Calculated properties

Crystal & Symmetry & System & Functional & Remark & Result \\
\hline
Ti-substituted ZrO2 with the tetragonal P42/nmc structure and an Ti cation fraction of 6.25% & - & epitaxial constraint: polar phase (001), biaxial strain -1%, orientation of lowest energy for this phase, 1 SQS, Zr30Ti2O64 & LDA & not checked against measurements & mean optical dielectric constant 5.66 \\
AlTi & P4/mmm & CSF on the (111) plane, rigid-body shift (1/6)[-211] & r²SCAN & rough & excess volume per unit fault area, ΔV/A -0.02 angstrom \\
In-Zn-O in the amorphous phase (In:Zn at. ratio 5:1) & - & O atom (neighbours In at 2.10 Å (which has 5 O), In at 2.25 Å (4 O), In at 2.41 Å (6 O), In at 2.42 Å (6 O); 2.83 Å from the defect) at an O vacancy (charge +1; the missing O was bonded to 3 In; nearest metals In at 2.1 Å, In at 2.5 Å, In at 2.6 Å, In at 3.1 Å and In at 3.3 Å) & r²SCAN & not checked against measurements; a learned potential made the glass; it may ionize in a larger cell; this form is never the stable one in HSE06 & ¹⁷O Fermi contact term -75.0 MHz; ¹⁷O hyperfine coupling Axx (smallest-magnitude principal value) -61.0 MHz; principal ¹⁷O hyperfine coupling constant of intermediate magnitude -61.0 MHz; ¹⁷O HFC tensor principal value of greatest magnitude -103 MHz \\
N on O's site in amorphous In-Zn oxide (In:Zn = 2:1) & - & at an O site originally bonded to Zn at 2.07 Å, Zn at 2.10 Å, In at 2.17 Å, In at 2.32 Å & HSE06 (relaxed in HSE06) & a learned potential made the glass; not checked against measurements, and a related check on crystals missed; one site in one model & energy of reaction of ½N2 with the oxygen vacancy of charge +2 to give a filled site of charge -1 (Fermi level at the bottom of the conduction band, negative if energetically favourable) 2.11 eV \\